At the r2SCAN meta-GGA level, the (11-20) Ta$_2$HfAs$_2$Se surface (P-6m2) shows a surface energy of 1.53 J/m2.

According to r2SCAN meta-GGA, the (001) Mn$_4$Li$_3$As$_4$ surface (P-42m) has a surface energy of 0.38 J/m2.